DFT results

Mg at the Σ5 (310)[001] symmetric tilt grain boundary in fcc Rh, substituting for Rh 0.6 Å from the boundary plane, one solute atom per 0.91 nm² by DFT (r2SCAN) (remark: this method missed its lab check) -> segregation energy from a substitutional site in bulk Rh (negative if bound) 0.07 eV
Co segregated to the coincidence interface between Rh(111) and Ti(0001), Γ = 1/1.00 atoms/nm², 16:13 interface supercell, twisted by 13.9°, Ti lattice strained 1.6% and 1.6% by RPBE (remark: not checked against measurements; an idealized interface, with no sites tried inside the Ti; a lower structure may exist) -> segregation energy from a substitutional site in bulk Rh (negative if bound) (most stable site) -0.05 eV